Q: What does r²SCAN give for the Va_{Si}–S_{O} complex in alpha-quartz silica (space group P3₂21, no. 154) (q = 0)?
A: The Bader charge of Si (one atom 3.1 Å from the defect's centre) is 3.23 e, the Bader charge of Si (one atom 3.3 Å from the defect's centre) is 3.22 e, the Bader charge of O (one atom 3.3 Å from the defect's centre) is -1.62 e, the Bader charge of Si (one atom 3.4 Å from the defect's centre) is 3.22 e, the Bader charge of O (mean over 2 atoms 3.5 Å from the defect's centre) is -1.61 e and the Bader charge of O (one atom 3.6 Å from the defect's centre) is -1.62 e.

Q: What does r2SCAN on r2SCAN+rVV10 geometries give for a surface Si atom (bonded to 3 Si, and to C of the adsorbate; 0.4 Å below the adsorbate-free surface's top heavy atom) beside intact adsorbed HCHO on bare Si(100), with buckled dimers (p(2×2)) (coverage 0.85 per nm²)?
A: The Bader charge of Si (ground state) is 0.56 e and the Bader charge of Si (with the core hole, counting its charge) is -0.84 e.